In6GaAsP2Sb4 (space group Cm); DFT-LDA (remark: doubtful: it includes the strain energy of another functional's geometry); energy of mixing from In6GaAs3Sb4 and In6GaP3Sb4 in the Cm structure -1.429 meV/atom
Cu2HgSiSe4 (space group Pmn21), Ga substituting for Si, 1 in 4; r2SCAN meta-GGA; lattice constant a 8.023 Å; lattice constant b 6.850 Å; lattice constant c 6.615 Å; mean distance from the doped site to its 4 nearest neighbours 2.409 Å; change in volume per atom 0.730 %
Ti4ZnAl11 (space group P4mm), Ga substitutional on Al (Ga(Al)) (site 6 of 7), 4.55% Ga doping; r²SCAN+SOC; density of states within about 0.4 eV of the Fermi level 0.344 states/eV per atom
(010) Bi3PS3 surface (space group P21/m), d_slab = 10.2 Å; mTASK; ionization energy 4.5 eV